First-principles data

## β-phase Si$_3$N$_4$ (0001) surface with areal densities of 6.0 NH$_2$/nm² and 6.0 NH/nm², band of the rock of NH2 bonded to Si (2 modes per cell) at the reacting site before the step N-H* + SiMe2(NMe2)2 → N-SiMe2(NMe2)* + HNMe2, lateral cell size 1.5 nm²
r2SCAN+rVV10 results
remark: less sure, as it couples to atoms that were held
band composition (share of the assigned motion): 80 %

## clean Ir(111) single-crystal surface, ordered monolayer of the carboxylic acid C12H25NO2 (R-COOH → RCOO* + ½ H2, R = 11-aminoundecyl), 3.93 molecules/nm², 1 per cell
optB88-vdW on rev-vdW-DF2 geometries results
remark: not checked against measurements; a thicker slab probably binds a little more strongly
average reaction energy per adsorbate (uncoated surface and gas as reference, negative = favourable): -2.14 eV

## amorphous In-Ga oxide (In:Ga = 1:2), O atom (bonded to 4 In at 2.18 to 2.31 Å), defect-free, quenched sample 8
LAK on r2SCAN geometries results
remark: such values missed their lab check; a learned potential made the glass
¹⁷O quadrupolar coupling constant C_Q: 4.39 MHz

## low-cristobalite SiO$_2$(101) (single-silanol coverage: 4.9 nm⁻²), band of the O-H stretch of weakly hydrogen-bonded OH bonded to Si (the 2nd highest in wavenumber of 3 such; one mode per cell) at the reacting site after the step Zr-O-H* + HfCl4 → Zr-O-HfCl3* + HCl (earlier: ZrCl4 binds at O-H and loses Cl as HCl, then H2O replaces the grafted group's Cl with OH, releasing HCl (three times)), lateral cell size 1.6 nm²
r2SCAN+rVV10 results
remark: such values missed their lab check in r2SCAN+rVV10; the product may have lower forms; rough for a hydrogen-bonded group
anharmonic vibrational frequency in the Morse approximation: 3491 cm-1

## c-Si, (Zn$_{\mathrm{Si}}$ + Zn$_{\mathrm{Si}}$) complex, μ$_{tot}$(q = -1) = 1 μB, μ$_{tot}$(q = -2) = 0 μB
HSE results
remark: such values missed their lab check
relaxation energy in charge state -1, from the equilibrium geometry of charge state -2: 0.04 eV
S (q = -1, from the q = -2 geometry): 2.0
energy of the effective phonon mode at charge -1, 1D configuration coordinate for the -1/-2 transition: 21 meV
relaxation energy in charge state -2, from the equilibrium geometry of charge state -1: 0.06 eV
S (q = -2, from the q = -1 geometry): 2.5
energy of the effective phonon mode at charge -2, 1D configuration coordinate for the -1/-2 transition: 23 meV

## AlSb (space group F-43m) doped with 2.7×10²⁰ cm⁻³ Sn occupying 1.56% of the Al sublattice, ordered doping with neutral centers, lattice parameters constrained to undoped r2SCAN+rVV10 values, excluding spin-orbit coupling
TASK on r2SCAN geometries results
remark: not checked against measurements
VBM energy of the doped crystal relative to the pristine VBM, after alignment at the host cores: -0.007 eV
Bloch spectral weight of the VB edge: 99 %
projection of the VBM state onto Sn: 0.5 %
E$_v$(minority spin) − E$_v$(majority spin): 0.007 eV
doping-induced conduction band edge shift (aligned at the host cores): 0.005 eV
spectral weight P$_{Km}$(k) of the conduction band edge state: 88 %

## TiTaN$_2$ (I4$_1$/amd), H$_{\mathrm{i}}$, at 1 bar H$_2$, assuming no compound formation
PBEsol on rescaled r2SCAN geometries results
remark: not checked against measurements; the real crystal is probably full of vacancies, unlike this ideal one
log₁₀ c$_{eq}$ (dissolved H atoms per host atom, T = 100 °C): -36.4
log₁₀ c$_{eq}$ (dissolved H atoms per host atom, T = 400 °C): -21.8
log₁₀ c$_{eq}$ (dissolved H atoms per host atom, T = 800 °C): -15.1

## 4H-SiC, (S$_{\mathrm{C}}$ + Ti$_{\mathrm{Si}}$) complex, 4H polytype, charge 0, spin 1, on the quasi-cubic site of C and the quasi-cubic site of Si, about C3v symmetry, nucleus: Si with 3 C at 1.84 to 1.86 Å and 1 S at 2.16 Å, 3.73 Å from the atom with the most spin, mean of 3 alike
r2SCAN on HSE06 geometries results
remark: the isotropic part lacks core polarization
isotropic ²⁹Si hyperfine parameter A$_{iso}$: -27.7 MHz
axial component b of the ²⁹Si hyperfine tensor (A∥ = a + 2b): -1.91 MHz

## H loss from adsorbed AlH(CH$_3$)$_2$ to give Al(CH$_3$)$_2$* and H* on the Al/Co termination of CoAl(110) after preadsorption of 6.6 CH$_3$/nm², simulation cell of 0.91 nm² in the surface plane
harmonic transition-state theory on optB88-vdW//rev-vdW-DF2 results
remark: the same calculation in rev-vdW-DF2 missed its lab check on clean surfaces' barriers; the layer rearranges into a higher form than its reference, and a lower one may exist; an adsorbed state may be short-lived
log10 k$_b$ (s⁻¹ per site, unit coverages) at 300 °C: 11.9

## wurtzite AlN, (Ge$_{\mathrm{Al}}$ + V$_{\mathrm{N}}$) complex, charge -3, spin 1/2, about Cs symmetry, nucleus: N with 3 Al at 1.79 to 1.81 Å, 2.72 Å from the atom with the most spin, mean of 2 alike
r2SCAN on HSE06 geometries results
¹⁴N nuclear quadrupole coupling constant: 0.28 MHz
∫(ρ↑ − ρ↓) dV over the atom's Voronoi cell: 0.099 electrons

## bromine-assisted abstraction CH$_3$OH* + Br* → CH$_3$O* + HBr* on Mo(321) precovered with 6.3 Br per nm², simulation cell of 1.11 nm² in the surface plane
optB88-vdW//rev-vdW-DF2 results
remark: the same calculation in rev-vdW-DF2 missed its lab check on clean surfaces' barriers; it binds differently on the clean surface
difference in gas-referenced transition-state energy between the covered and clean surfaces (covered − clean): 0.80 eV

## HfZrO$_4$ (Pc), (Ti$_{\mathrm{Hf}}$ + H$_{\mathrm{i}}$) complex, polar orthorhombic phase, Hf and Zr in alternate (001) planes, charge -3, spin 1, about C1 symmetry, nucleus: Ti with 7 O at 2.18 to 2.42 Å, part of the defect and with the most spin
HSE results
∫(ρ↑ − ρ↓) dV over the atom's Voronoi cell: 1.664 electrons
net s-electron spin within the atom's projector augmented-wave sphere: 0.008 electrons
integrated p spin density inside the atomic PAW sphere: 0.010 electrons
N$_d$↑ − N$_d$↓ in the atom's PAW sphere: 1.566 electrons

## surface-chlorinated monoclinic HfO$_2$($\bar{1}$11) (Cl coverage: 9.2 atoms/nm²), ligand transfer Cl* + HCOOH → HCOO* + HCl, which hands HCOO to a top Hf atom (originally bonded to 4 O and 3 Cl), lateral cell area of 1.31 nm²
r2SCAN+rVV10 results
remark: not checked against measurements; a far lower form of the product probably exists; includes the strain of a crowded layer; the product has a lower form
E$_{rxn}$, isolated reactants to isolated products: 0.21 eV

## TaAl$_3$ (I4/mmm), D0₂₂, shear on (001) along [010] at 8 GPa confining pressure, other stresses relaxed, stress and strain zeroed at the hydrostatic state
RPBE results
Cauchy shear stress at 1.4% shear strain: 1.68 GPa
Cauchy shear stress at 3.5% shear strain: 4.17 GPa
Cauchy shear stress at 7% shear strain: 8.11 GPa
Cauchy shear stress at 10.5% shear strain: 11.7 GPa
Cauchy shear stress at 14% shear strain: 14.6 GPa
Cauchy shear stress at 17.5% shear strain: 16.8 GPa

## aqueous-phase reaction of OH⁻ with the hydrogen-terminated Si10 cage that cleaves the SiH-Si bond at a corner representing the (111) surface, extra explicit waters: 3, etchant: 1 M, mechanism: associative
ωB97M-V/SMD//B3LYP-D4 results
remark: this method missed its lab check
effective activation Gibbs energy at 25 °C (maximum rise above the lowest preceding minimum, reactants included): 56.9 kJ/mol
log10(k$_{Eyring}$/s⁻¹) per bond at 25 °C with 1 mol/L etchant: 2.8
decimal logarithm of the second-order Eyring rate coefficient per bond in dm³ mol⁻¹ s⁻¹ at 25 °C and infinite dilution: 2.8

## α-GaN, (Cd$_{\mathrm{Ga}}$ + V$_{\mathrm{Ga}}$) complex, μ$_{tot}$(q = +1) = 1 μB, μ$_{tot}$(q = 0) = 0 μB
DD-r2SCAN results
remark: the same atoms are lower as another defect
charge-state transition level (+1/0) referenced to the VBM: 1.35 eV
charge-state transition level (+1/0) under the CBM: 2.34 eV

## tetragonal Hf$_{0.5}$Zr$_{0.5}$O$_2$ (P42/nmc), polar-phase (101) in-plane lattice, ε$_∥$ = +3%, this phase in its lowest-energy epitaxial orientation, single quasirandom Hf$_{16}$Zr$_{16}$O$_{64}$ supercell
r²SCAN results
remark: the same calculation in r2SCAN+rVV10 missed its lab check; the tetragonal cell is distorted, and is tetragonal only on average
ΔE relative to the polar Pca2_1 film: 9.7 meV per formula unit

## Rh (Fm-3m), Ti-H pair (Ti on Rh's site and interstitial H), 108-site supercell, 1.90 Å apart, sharing 3 host neighbours, H beside 3 Rh
r²SCAN results
nearest H–Rh separation: 1.70 Å

## reaction Ru(CH2CHCH2)2(cod)* + O* → Ru(CH2CHCH2)(cod)* + CH2CHCH2O* on Ru(0001) precovered with 7.5 O per nm², 1.59 nm² cell, cod: 1,5-cyclooctadiene
r2SCAN+rVV10//rev-vdW-DF2 results
remark: the same calculation in rev-vdW-DF2 missed its lab check on clean surfaces' barriers; the barrier may be too high, as the path starts above the reactants' lowest state; only an estimate, as no saddle converged; the clean surface's cell may differ in width; the clean surface's value is doubtful
difference in gas-referenced transition-state energy between the covered and clean surfaces (covered − clean): 1.20 eV

## transition state of the gas-phase abstraction Ru(CH2CHCH2)2(cod) + CH3 → Ru(cyclo[CH2CH2CHCHCH2CHCHCH])(CH2CHCH2)2 + CH4, doublet path; cod: 1,5-cyclooctadiene
ωB97X-D3(BJ) results
interatomic distance R(C-H) of the cleaving bond: 1.28 Å
MBO of the breaking C–H bond: 0.56
length of the forming C–H bond: 1.44 Å
C–H Mayer bond order (forming bond): 0.48

## Mn_6 cluster on the clean GaAs(110) surface, adsorbed without reacting with the surface
GGA-PBEsol results
remark: the same calculation in r2SCAN+rVV10 missed its lab check; a larger cell may hold a lower, longer shape; rests on an intact structure that is metastable against reacting with the surface; its magnetic state differs between methods; the flat form isn't level
relative energy of the upright or heaped isomer with respect to the flat-lying isomer: 0.23 eV

## amorphous In-Ga mixed oxide with a molar In-to-Ga ratio of 1:1, In atom (bonded to 6 O; 3.67 Å from the defect) at an O vacancy (charge +2; the missing O was bonded to 4 In; nearest metals In at 2.1 Å, In at 2.2 Å, In at 2.2 Å, In at 2.2 Å and Ga at 3.4 Å)
HSE06 on r2SCAN geometries results
remark: such values missed their lab check, which had only other elements; a learned potential made the glass
indium-115 quadrupolar coupling C_Q: 210 MHz

## monoclinic ZrO$_2$ (P2$_1$/c), Rh$_{\mathrm{Zr}}$, charge +2, spin 3/2, about C1 symmetry, nucleus: Zr with 7 O at 2.03 to 2.29 Å, 3.8 Å from the atom with the most spin
HSE results
remark: a lower, rearranged state exists
∫(ρ↑ − ρ↓) dV over the atom's Voronoi cell: -0.013 electrons
net s-electron spin within the atom's projector augmented-wave sphere: -0.003 electrons
N$_d$↑ − N$_d$↓ in the atom's PAW sphere: -0.011 electrons

## bare RuO2(110), ordered monolayer of the sulfonic acid C6H6O3S (R-SO3H → RSO3* + H*, R = phenyl, H* on a surface anion)
r2SCAN+rVV10 on rev-vdW-DF2 geometries results
remark: this kind of calculation missed its lab check; r2SCAN+rVV10's magnetism here may be an artefact; at one density or more, not every molecule is bonded to the surface; at one density or more, without spin, though the layer may be magnetic
surface density that minimises the energy per adsorbed molecule (2.55, 3.4 and 5.1 compared): 2.55 molecules/nm²